DFT results

formula	case	functional	remark	Si 2p3/2 BE (vs. E_vac of the adsorbate-free surface, one-point calibration to experiment) [eV]	Si 2p3/2 core-level shift with respect to the substrate line [eV]
(101)-oriented α-cristobalite SiO2 with 4.9 × 10¹⁴ surface NH2 groups/cm²	Si atom (in Cl5Si2; bonded to 2 Cl and Si, and to N of the surface) of the adsorbed product of the step N-H* + Si2Cl6 → N-Si(SiCl3)Cl2* + HCl (SiCl3 = trichlorosilyl), coverage 0.61 per nm²	HSE06 ΔSCF on r2SCAN+rVV10 geometries	its lab check passed, but had no case like this; one of several forms of this termination; the surface is metastable, as it has a lower form; the product may have lower forms	107.18	0.15
(2×1)-reconstructed Si0.5Ge0.5(100) with each dimer atom capped by a single H	surface Si atom (bonded to 3 Ge, and to Al of the adsorbate; level with the adsorbate-free surface's top heavy atom) beside the adsorbed product of the step Si-H* + AlMe3 → Si-AlMe2* + CH4, coverage 0.82 per nm²	HSE06 ΔSCF on r2SCAN+rVV10 geometries	its lab check passed, but had no case like this; one random arrangement of the alloy; the product may have lower forms	103.75	-0.26